HSE06 hybrid DFT run on InRh₃Mg₃ [R3̄m] finished: calculated bandgap energy = 0.00 eV
DFT (PBEsol) run on GaCuI₄ [I4̄], at a pressure of 1 GPa finished: calculated minimum direct band gap = 1.577 eV